Simulation summary

subsurface interstitial O under the Ni-terminated δ-Ni2Si(100) surface, axes b < a < c, the most weakly bound atom of an adsorbed layer of 5.7 O atoms/nm² (3 per cell), with the others left on the surface, most stable site up to 2.15 Å deep; rev-vdW-DF2; wavenumber ν̃ of the lowest of three localised oxygen vibrations in a static lattice 251 cm⁻¹; ν_mid(O) (middle of 3 modes, fixed host) 454 cm⁻¹; O vibrational frequency (highest of three modes, frozen lattice) 712 cm⁻¹